DFT results

rev-vdW-DF2 gives an adlayer of CH3O on Al-terminated Ni2Al3(10-11) (1.21 nm² cell) (remark: the surface itself rearranges) a work function (8.3 per nm²) of 2.30 eV, a mean Bader charge per adsorbate (8.3 per nm²) of -0.95 e, a work function (9.1 per nm²) of 2.38 eV, a mean Bader charge per adsorbate (9.1 per nm²) of -0.93 e and a work function (10.8 per nm²) of 2.30 eV.